We ran HSE on an indium substitutional in silicon (charge 0, spin 1/2, about Cs symmetry, nucleus: Si with 3 Si at 2.33 Å and 1 In at 2.60 Å, with the most spin) (remark: the cell is far too small for this state; the isotropic part lacks core polarization) and found that its Si-29 contact hyperfine constant is -25.1 MHz and its b(²⁹Si) (A∥ = a + 2b) is -21.1 MHz.